Compound  System  Functional  Remark  Adsorbate binding energy (negative = attractive) [eV]
H2 adsorbed on the Ru(0001) surface precovered with 7.9 × 10^14 O atoms/cm²  simulation cell of 1.02 nm² in the surface plane  r²SCAN+rVV10//rev-vdW-DF2  the same calculation in rev-vdW-DF2 missed its lab check on clean surfaces  -0.45